orthorhombic ordered ZrRhIn0.5Ga0.5 in Amm2, #38 / MVS / DOS within ~0.4 eV of EF 0.692 states/eV per atom
ZrZn3 in P63/mmc, W substituting for Zr, 1 in 6 / EV93 / DOS within ~0.4 eV of EF 0.403 states/eV per atom
rhombohedral Hf8C4N in R-3m, #166 / AM05 / DOS within ~0.4 eV of EF 0.357 states/eV per atom
Hf3NbAl2C2 in P3m1, neutral Hf vacancy (site 3 of 3), 32-atom cell / rMS-RPBEl / DOS within ~0.4 eV of EF 0.490 states/eV per atom